First-principles data

Formula; Symmetry; Case; Functional; Result
Na2Ge2Se5; P21/c; -; vdW-DF-C09; formation energy -0.59 eV per atom
Co5RuAl6; Cmmm; -; DFT (PBEsol); lowest optical phonon at the zone centre (negative if imaginary) 155.6 cm⁻¹
Hf2TiVO8; Pmm2; +0.8% uniaxial strain parallel to [010]; DFT (PBEsol); "density of states within about 0.4 eV of the Fermi level 0.249 states/eV per atom; spin polarisation near the Fermi level 82.04 %; largest spin moment on one atom 0.906 μB; energy relative to the unstrained cell 0.560 meV/atom; uniaxial stress, positive in tension 1.905 GPa"
La4PtCu2Pd; Pmm2; -; hybrid DFT (HSE06); formation energy -0.65 eV per atom